DFT results

## zinc-blende SiC, Mg on the C site (MgC)
r²SCAN results
remark: this charge state isn't settled
Bader charge of the Mg atom (defect charge +4): 1.51 e
Bader charge of the Mg atom (defect charge +3): 1.56 e
Bader charge of the Mg atom (defect charge +1): 1.60 e
Bader charge of the Mg atom (defect charge 0): 1.62 e

## MgF2 (110), top Mg atom (originally bonded to 5 F) carrying 2 NH3, 1.58 nm² cell
r2SCAN+rVV10 results
remark: a state may be metastable
Bader charge of the Mg atom: 1.79 e
total Bader charge of the ligands: 0.04 e
outward displacement of the Mg atom: 0.74 Å
length of the Mg atom's shortest bond to the surface: 2.00 Å
number of the Mg atom's remaining bonds to the surface: 4

## ZnSe, Mg interstitial (Mg(i))
r²SCAN results
Bader charge of the Mg atom (defect charge +2): 1.66 e

## rhombohedral GeTe, Mg interstitial (Mg(i))
r2SCAN+rVV10 results
Bader charge of the Mg atom (defect charge +2): 1.63 e
Bader charge of the Mg atom (defect charge 0): 1.61 e

## AlN, Mg on the Al site (MgAl)
r²SCAN results
Bader charge of the Mg atom (defect charge -1): 1.69 e

## alpha-GeSe, Mg interstitial (Mg(i))
r2SCAN+rVV10 results
remark: the guest may have taken a host atom's site; this charge state isn't settled
Bader charge of the Mg atom (defect charge 0): 1.62 e

## α-As2Te3 (space group C2/m), Mg interstitial (Mg(i))
r2SCAN+rVV10 results
Bader charge of the Mg atom (defect charge +2): 1.61 e

## h-BN (space group P63/mmc), Mg interstitial (Mg(i))
r2SCAN+rVV10 results
Bader charge of the Mg atom (defect charge +2): 1.73 e
Bader charge of the Mg atom (defect charge +1): 1.65 e

## MgCl2 (10-14), top Mg atom (originally bonded to 5 Cl) carrying 2 OCH3 (the surface has 2 Cl fewer), 1.56 nm² cell
r2SCAN+rVV10 results
Bader charge of the Mg atom: 1.75 e
total Bader charge of the ligands: -1.78 e
outward displacement of the Mg atom: 0.13 Å
length of the Mg atom's shortest bond to the surface: 2.44 Å
number of the Mg atom's remaining bonds to the surface: 3

## tetragonal HfSiO4 (space group I41/amd), Mg on the Hf site (MgHf)
r²SCAN results
remark: this charge state isn't settled
Bader charge of the Mg atom (defect charge +1): 1.78 e

## alpha-As2Se3, Mg on the As site (MgAs), on the 4e site with 3 Se neighbours at a mean 2.42 Å
r2SCAN+rVV10 results
Bader charge of the Mg atom (defect charge +3): 1.65 e
Bader charge of the Mg atom (defect charge +1): 1.66 e
Bader charge of the Mg atom (defect charge -1): 1.64 e

## InP, Mg on the In site (MgIn)
r2SCAN+rVV10 results
Bader charge of the Mg atom (defect charge -1): 1.62 e